## BaCaSn2O6 (space group Fm-3m)
MACE-MPA-0 (machine-learned potential) results
remark: doubtful: the cell and its end members may not have kept one structure
energy of mixing from BaSnO3 and CaSnO3 in the Pm-3m structure: 10.81 meV/atom